Al1 Co2 Cu2 Ru3 [I4mm] by r²SCAN (remark: doubtful: the cell and its end members may not have kept one structure) => energy relative to the composition-weighted average of CoRu₂Cu and CoAl₂Cu in their P4/mmm forms -63.08 meV atom⁻¹